DFT results

titanium diffusion along the Σ11 (332)[1-10] symmetric tilt grain boundary in face-centered cubic aluminum | r2SCAN (remark: this method missed its lab check; may depend on the cell's width) | barrier to titanium migration by an interstitial or interstitialcy mechanism along [1-10]: 1.18 eV